First-principles data

crystal & space group & system & functional & remark & result \\
\hline
amorphous InGaZnO4 of low density (5.24 g/cm³) & - & O atom (bonded to 1 In, 1 Ga and 2 Zn at 1.90 to 2.15 Å), defect-free, quenched sample 4 & r²SCAN & such values missed their lab check; a learned potential made the glass & ¹⁷O QCC (C_Q) -2.52 MHz; asymmetry parameter of the nuclear quadrupole interaction 0.27 \\
cyclo[CH$_{2}$CH$_{2}$CH$_{2}$CH$_{2}$CHCH]* → cyclo[CH$_{2}$CH$_{2}$CH$_{2}$CHCHCH]* + H* on Ir(211) & - & - & harmonic transition-state theory on rev-vdW-DF2 & this method missed its lab check on barriers & 200 °C forward rate constant, log10(k/s⁻¹) 11.7; 300 °C forward rate constant, log10(k/s⁻¹) 12.0; 400 °C forward rate constant, log10(k/s⁻¹) 12.1; log10 of the reverse reaction rate per site in s⁻¹ at unit coverages and 300 °C 2.9; log10 of the reaction probability per incident gas molecule at 300 °C 0.0 \\
bimolecular gas-phase abstraction step CH$_{3}$ + SiH$_{3}$N(CH$_{3}$)$_{2}$ → CH$_{4}$ + SiH$_{3}$N(CH$_{2}$)(CH$_{3}$) & - & - & r2SCAN-D4//ωB97X-D3(BJ) & - & heat of reaction ΔH at 298 K -55.1 kJ mol⁻¹ \\
acid dissociation [HfCl$_{2}$(OH)$_{2}$(H$_{2}$O)$_{2}$] ⇌ [HfCl$_{2}$(OH)$_{3}$(H$_{2}$O)]⁻ + H⁺ in water & - & - & r2SCAN-D4/SMD//B3LYP-D4 with no outer waters and a literature proton hydration energy & the same calculation in ωB97M-V/SMD missed its lab check; the method's mean absolute error on like measurements is 4.0 log units & acid dissociation exponent at 25 °C 4.0 \\
gas-phase reaction SnCl(OiPr)3 → SnCl(OiPr)2 + OiPr & - & - & a collision-limit estimate on r2SCAN-D4//PBE0-D3(BJ) & not checked against measurements & log10 of an upper bound on the high-pressure rate constant in s⁻¹ at 200 °C -11.0; log10 of an upper bound on the high-pressure rate constant in s⁻¹ at 300 °C -5.4; log10 of an upper bound on the high-pressure rate constant in s⁻¹ at 400 °C -1.4 \\
gas-phase dissociative ionization e⁻ + ZnEt(OSiH3) → Zn(OSiH3) + C2H5⁺ + 2 e⁻ & - & - & ωB97M-V//ωB97X-D3(BJ) & not checked against measurements & thermodynamic threshold (T = 0 K) 11.02 eV \\
polar orthorhombic HfO$_{2}$ with both Sn substitution (6.25% of cation sites) and uncompensated O-site vacancies (1.56% of O sites) & - & stress-free boundary conditions, one quasirandom Hf$_{30}$Sn$_{2}$O$_{63}$ simulation cell, whole-cell polarization switching that swaps polar and spacer layers & r2SCAN+rVV10 & - & cell volume per cation at the saddle point 35.13 Å3; computed band-gap energy (at the transition state) 3.49 eV \\
TiN & Fm-3m & Fe$_\text{N}$, rich limits from the elemental reference phases or the onset of spontaneous vacancy formation, neglecting secondary compound phases & PBEsol on r2SCAN geometries & not checked against measurements & heat of solution of bulk iron at the Ti-rich limit 3.83 eV; heat of solution of bulk iron at the N-rich limit 6.36 eV \\
Ruddlesden-Popper Sr$_{4}$Ti$_{3}$O$_{10}$ with 1 Ti replaced by Sn per 2 formula units & - & C2/m structure at its equilibrium lattice parameters & r2SCAN+rVV10 & not checked against measurements & effective coordination number (ECoN) of Ti 6; greatest distance of any Ti atom from its ideal site 0.09 angstrom; mean distance between tin and its coordinating neighbours 2.035 angstrom; minimum Sn bond distance d$_{min}$ 2.033 angstrom; effective coordination number (ECoN) of Sn 6; greatest distance of any Sn atom from its ideal site 0.00 angstrom \\
monoclinic P21/c ZrO$_{2}$ with 3.12% cation-site Ca doping and 1.56% of O sites vacant for charge compensation & - & in-plane cell vectors of the polar phase's (001) plane scaled by -3% biaxial strain, own orientation of lowest energy, one special quasi-random Zr$_{31}$CaO$_{63}$ cell & LDA & not checked against measurements & mean strain-clamped static permittivity, electronic plus ionic 18.1; static permittivity normal to the film at fixed strain, with its long axis along the film's normal and its twofold axis in the film's plane 15.6; mean high-frequency relative permittivity 5.28; smallest principal component of the clamped static dielectric tensor 15.5; intermediate principal static dielectric constant (strain-clamped) 18.8; largest principal low-frequency dielectric constant, clamped (fixed strain) 20.1 \\
Ru(EtCp)(dmpd) adsorbed on Ru(0001) precovered with 1.3 dmpd per nm² & - & 1.59 nm² cell, dmpd: 2,4-dimethylpentadienyl & rev-vdW-DF2 & - & longest Ru–C bond in the adsorbed species 2.23 angstrom; longest intra-adsorbate C-C bond length 1.53 angstrom \\
gaseous CaMe2 & - & name: dimethylcalcium & ωB97M-V//ωB97X-D3(BJ) & not checked against measurements & vertical ionization energy 7.53 eV; adiabatic ionization potential 7.10 eV; electron affinity at the fixed neutral geometry 0.37 eV; EA (adiabatic) 0.51 eV; anion vertical detachment energy 0.57 eV \\
amorphous In-Ga-Zn oxide (In:Ga:Zn = 1:2:1) & - & O atom (bonded to 3 In and 1 Ga; 2.61 Å from the defect) at an O vacancy (charge 0; the missing O was bonded to 3 In; nearest metals In at 1.8 Å, In at 2.0 Å, In at 2.6 Å, Ga at 3.4 Å and Ga at 4.0 Å) & HSE06 on r2SCAN geometries & such values missed their lab check; a learned potential made the glass; includes a lasting rearrangement of the glass & ¹⁷O QCC (C_Q) -3.36 MHz \\
fourth transition state in the aqueous cleavage of the Si-N bond of Si(NH2)2-NH in the ring Si(NH2)2NH(SiH2NH)2 (a cluster model of silicon nitride) by HF2⁻ & - & 3 further explicit waters, etchant at 1 mol/L, associative path; at this point: Si-N breaks & B3LYP-D4/C-PCM & - & interatomic distance r(Si-N) for the bond to the departing group 2.469 angstrom; imaginary frequency magnitude 161 cm-1 \\
SiH3Cl adsorbed on bare NiSi(010), in the setting Pnma, whose b is the shortest axis & - & coverage 0.89 per nm², intact & rev-vdW-DF2 & not checked against measurements; may include a relaxation of the slab itself; partly dissociated, with a bond stretched by over 18%; the thin slab distorts; the surface is metastable, as it has a lower form; at best metastable, as a reacted form is lower in r2SCAN+rVV10 & E$_{ads}$ (negative for stable adsorption) -1.00 eV \\
Si dangling bond (backed by two O and one Ge) near the interface of SiO2 on Ge(001) & - & 1.1 Å into the amorphous SiO2 from interface 2, total charge +1, reaction: Si-H + H in a bond of the channel → bare Si + H2 & r²SCAN & one path at one site in one model; the bonds that change differ from those named; the same calculation in HSE06 missed its lab check & E$_{IS}$ − [E(DB⁰) + E(H$_{2}$, gas) + E(h⁺ at Ge VBM)] -0.59 eV; FS energy vs. bare neutral DB, H$_{2}$(g) and a hole at the Ge VB edge -1.04 eV \\